Simulation summary

We ran r2SCAN-L on monoclinic Ag2 Cd1 Sc4 Zn1 (C2/m) (remark: doubtful: it includes the strain energy of another functional's geometry) and found that its mixing enthalpy with respect to Pmma Sc2AgZn and Pmma Sc2AgCd is 8.332 meV per atom.